Calculated properties

compound; space group; system; method; result
ZrSSe; P3m1; +3% biaxial strain in the (0001) plane, other dimensions held; vdW-DF; "elastic strain energy 18.82 meV atom⁻¹; avg. in-plane stress (+ = tension) 3.481 GPa"
Hf2SnS2Se4; P3m1; +1.5% biaxial strain in the (0001) plane; PET-OMAD-S+D3(BJ) (machine-learned potential); "elastic strain energy 4.229 meV atom⁻¹; avg. in-plane stress (+ = tension) 2.013 GPa"
marcasite FeS2; Pnnm; +1.5% biaxial strain in the (001) plane; DFT (PBEsol); "elastic strain energy 6.482 meV atom⁻¹; avg. in-plane stress (+ = tension) 5.342 GPa"
rhombohedral LaAlO3; R-3c; +0.8% biaxial strain in the (10-10) plane; DFT (PBEsol); "elastic strain energy 0.757 meV atom⁻¹; avg. in-plane stress (+ = tension) 2.277 GPa"
InGa2P3; I-4m2; +3% biaxial strain in the (001) plane, other dimensions held; r2SCAN meta-GGA; "elastic strain energy 20.55 meV atom⁻¹; avg. in-plane stress (+ = tension) 4.779 GPa"
chalcopyrite LiInTe2; I-42d; +0.8% biaxial strain in the (110) plane; r2SCAN meta-GGA; "elastic strain energy 0.653 meV atom⁻¹; avg. in-plane stress (+ = tension) 0.386 GPa"
SnCdLi2Br6; R3, No. 146; +1.5% biaxial strain in the (10-10) plane; r2SCAN meta-GGA; "elastic strain energy 1.495 meV atom⁻¹; avg. in-plane stress (+ = tension) 0.572 GPa"
Ga2Cu2Se3Te; C2, No. 5; +2.4% shear strain between [100] and [010]; r2SCAN meta-GGA; "elastic strain energy 1.752 meV atom⁻¹; tangential stress 1.012 GPa"
B1 lead monoselenide; -; -0.5% biaxial strain in the (110) plane; vdW-DF-cx; "elastic strain energy 0.431 meV atom⁻¹; avg. in-plane stress (+ = tension) -0.483 GPa"
Zn3PdRh2; P4/mmm, No. 123; +0.5% biaxial strain in the (100) plane; PET-OMat-S (machine-learned potential); "elastic strain energy 0.398 meV atom⁻¹; avg. in-plane stress (+ = tension) 0.937 GPa"
LaBaS2F; P4/nmm, No. 129; +1% biaxial strain in the (100) plane; DFT (PBEsol); "elastic strain energy 1.507 meV atom⁻¹; avg. in-plane stress (+ = tension) 0.956 GPa"
Ge5SSeTe3; Cm; +2% biaxial strain in the (001) plane; r²SCAN+SOC; "elastic strain energy 3.211 meV atom⁻¹; avg. in-plane stress (+ = tension) 0.956 GPa"
Al4InN2P3; R3m, No. 160; +2% biaxial strain in the (10-10) plane; r2SCAN meta-GGA; "elastic strain energy 8.732 meV atom⁻¹; avg. in-plane stress (+ = tension) 3.940 GPa"
Ag3LiI4; I-42m, No. 121; +1% biaxial strain in the (001) plane; GFN1-xTB (tight binding); "elastic strain energy 0.535 meV atom⁻¹; avg. in-plane stress (+ = tension) 0.257 GPa"
Mg2Pb2SnS5; R3m; -2.4% uniaxial strain along [0001]; MACE-MPA-0 (machine-learned potential); "elastic strain energy 2.866 meV atom⁻¹; uniaxial tensile stress (negative in compression) -1.609 GPa"
Bi2SrS6; P-31m, No. 162; -1% uniaxial strain along [1-100]; SevenNet-l3i5 (machine-learned potential); "elastic strain energy 0.175 meV atom⁻¹; uniaxial tensile stress (negative in compression) -0.196 GPa"